DFT results

## ScLuP2O8 [I-4m2]
HSEsol results
remark: doubtful: it includes the strain energy of another functional's geometry
energy of mixing from LuPO4 and ScPO4 in the I41/amd structure: 11.22 meV/atom